Crystal  Symmetry  Method  Remark  CBM effective mass [m0]
CaMgMo2O8  P2  r²SCAN  doubtful  4.02
monoclinic aluminum niobate  -  GGA-PBEsol  doubtful  1.29